[r²SCAN+rVV10] SrAg₂SiS₄ (space group I4̄2m, no. 121), face: (0 0 1): mean specific surface energy of the Wulff polyhedron = 0.53 J/m^2, largest {hkl} Wulff area fraction = 50 %, flatness of the equilibrium crystal shape = 1, Wulff shape elongation = 1.12, sphericity of the equilibrium crystal shape = 0.90, formation energy of a 5 nm nanoparticle = -0.927 eV atom⁻¹
[r2SCAN] CeTe₂O₆ (space group P2₁/c, no. 14), (101̄) surface: ionisation energy = 6.03 eV
[r2SCAN] ScTi₂N₃ (space group P4/nmm, no. 129), (111) surface: surface energy per unit area = 1.51 J/m^2
[HSE06] Mg₃ZnO₄ (space group I4/mmm, no. 139): theoretical electronic band gap = 4.31 eV